DFT results

BaSrPd₂Al₄ (No. 38) by PET-OMAD-S (machine-learned potential) -> isotropic shear modulus μ (Hill approximation) 30.40 GPa, VRH Young's modulus 77.04 GPa, Poisson's ratio νH in the Hill approximation 0.267, longitudinal acoustic velocity (polycrystalline average) 4.391 km/s, transverse acoustic velocity vT in polycrystalline form 2.475 km/s, Debye temperature from elastic wave velocities 288.9 K
CaBi2TiO6 (R3), at 6 GPa by PET-OMat-S+D3(BJ) (machine-learned potential) -> atomic volume 13.2 Å³ per atom
InGeTe₂ (No. 166), -1.5% biaxial strain in the (0001) plane by DFT-PBEsol -> length of lattice vector a 4.203 angstrom, c-axis lattice parameter 21.24 angstrom, ρ 6.786 g/cm3, mean nearest-neighbour distance 2.977 angstrom, shortest center-to-vertex distance in the Te coordination polyhedron 2.949 angstrom, maximum first-shell Te–neighbour separation r_max 3.060 angstrom
AlInGa₂As₃Sb (No. 38) by PET-OMat-S+D3(BJ) (machine-learned potential) -> bulk modulus 57 GPa
Sr₂MgBi₂ (No. 36) by r2SCAN+SOC -> calculated band gap Eg 0.55 eV
YRh₃Al₂ (No. 191) by hybrid DFT (HSE06) -> single-crystal elastic constant C33 285.2 GPa, single-crystal elastic constant C44 80.37 GPa, Poisson's ratio νH in the Hill approximation 0.271, longitudinal acoustic velocity (polycrystalline average) 5.988 km/s, transverse acoustic velocity vT in polycrystalline form 3.354 km/s, Debye temperature from elastic wave velocities 435.7 K
Cu₂In₂Sn (No. 164), on the lattice of Rh2In2Sn by hybrid DFT (HSE06) -> electronic DOS in a window of about ±0.2 eV centered on the Fermi energy 0.280 states/eV per atom
Y₄Pt₃Pd (No. 123) by hybrid DFT (HSE06) -> calculated band gap Eg 0.00 eV
Fe₂CoPt₆Ni₃ (No. 12) by DFT-PBEsol -> magnetic moment per atom 1.06 μB/atom
Ca₂Au (No. 64), +0.5% uniaxial strain along [100] by BLYP -> calculated band gap Eg 0.00 eV
K₂InGaS₄ (No. 82) by optB88-vdW -> calculated band gap Eg 2.16 eV
Zn2Hg2STe3 (R3m) by DFT-PBEsol -> formation enthalpy -0.28 eV per atom
Ca₃ZnO₄ (No. 221) by DFT (LDA) -> atomic volume 12.2 Å³ per atom
RuTaO₄ (No. 109) by hybrid DFT (HSE06) -> atomic volume 11.2 Å³ per atom
Si₂CGe (No. 42), -2.4% uniaxial strain along [001], other dimensions held by MACE-MPA-0 (machine-learned potential) (remark: without LO-TO splitting) -> top zone-centre optical mode 498 1/cm
Tl₂HgSiSe₄ (No. 121), at 0.5 GPa by DFT (LDA) -> atomic volume 24.7 Å³ per atom